formula	case	functional	shortest Mo-W distance [Å]	Bader charge of the Mo solute [e]	expansion normal to the boundary, relative to the clean one [Å]
Mo at the Σ3 (112)[1-10] CTB in BCC W	solute in place of W, solute density per area 2.71 nm⁻²	r²SCAN	2.71	0.13	-0.01